{"formula": "rhombohedral Y8CSe3S4", "sg": "R-3m, no. 166", "xc": "GGA-PBEsol", "density of states within about 0.4 eV of the Fermi level [states/eV per atom]": 0.346}
{"formula": "cubic Cd2AgCe", "sg": "Fm-3m, no. 225", "xc": "r²SCAN", "density of states within about 0.4 eV of the Fermi level [states/eV per atom]": 0.730, "spin polarisation near the Fermi level [%]": 26.79, "largest spin moment on one atom [μB]": 1.011}
{"formula": "monoclinic ordered In0.5Ga1.5NAs", "sg": "Pm, no. 6", "case": "neutral native arsenic interstitial (As_i), 32 atoms per supercell", "xc": "HSE06", "density of states within about 0.4 eV of the Fermi level [states/eV per atom]": 0.123}
{"formula": "trigonal In2CuNiPd", "sg": "P3m1, no. 156", "case": "neutral copper-on-palladium antisite (Cu_Pd) (next to 3 Cu, 5 In and 3 Ni), 30 atoms per supercell", "xc": "GGA-PBEsol", "density of states within about 0.4 eV of the Fermi level [states/eV per atom]": 0.488}
{"formula": "hexagonal AlAu2Ca", "sg": "P63/mmc, no. 194", "case": "nickel replacing gold (Ni_Au), 25% Ni doping", "xc": "GGA-PBEsol", "density of states within about 0.4 eV of the Fermi level [states/eV per atom]": 0.485}
{"formula": "orthorhombic CuPtLa2Mg4", "sg": "Amm2, no. 38", "case": "manganese replacing copper (Mn_Cu), 1 out of 4", "xc": "TM", "density of states within about 0.4 eV of the Fermi level [states/eV per atom]": 0.625}
{"formula": "orthorhombic AgAu5Pd2", "sg": "Pbam, no. 55", "case": "neutral gold-site vacancy (V_Au) (site 2 of 3), 32 atoms per supercell", "xc": "GGA-PBEsol", "density of states within about 0.4 eV of the Fermi level [states/eV per atom]": 0.397}
{"formula": "orthorhombic Zn5Rh2La", "sg": "Immm, no. 71", "xc": "r2SCAN+SOC", "density of states within about 0.4 eV of the Fermi level [states/eV per atom]": 0.446}